Simulation summary

P63/mcm Hf5Si3(10-10) on P63mc GaN(11-20) was studied in r2SCAN+rVV10, where its shortest film–substrate distance equals 2.09 Å and its potential step due to the interface dipole equals -0.68 eV.
Within r2SCAN+rVV10 with HSE06 band edges, a film of cubic SrO(100) on cubic AlAs(100) is found to have a valence band offset (SrO relative to AlAs) of -2.69 eV and a conduction band offset (SrO relative to AlAs) of 0.11 eV.
Within r2SCAN with HSE06 band edges, Si(001) covered by α-FeSi2, with interfacial Sb (remark: this method failed its lab check) is found to have a Schottky barrier to the conduction band of 0.68 eV and a Schottky barrier to the valence band of 0.44 eV.
Within DFT (r2SCAN), the crystalline W3Pd/a-ZrO2 interface, with 2 O/nm² at the interface (remark: a learned potential made the glass) is found to have a vacuum WF of the gate electrode with the dielectric removed of 4.893 eV and an unrelaxed W_sep of 2.974 J m⁻².